Calculated properties

SnP$_{2}$N$_{4}$ (Cmm2, #35); DFT (r2SCAN); average partial charge on tin by Bader partitioning 1.29 e; average partial charge on phosphorus by Bader partitioning 3.65 e; average partial charge on nitrogen by Bader partitioning -2.15 e